We ran MS2 on Zr₆ZnP₂ (space group P6̄2m, hexagonal) and found that its DOS within ~0.2 eV of E_F is 0.790 states/eV per atom.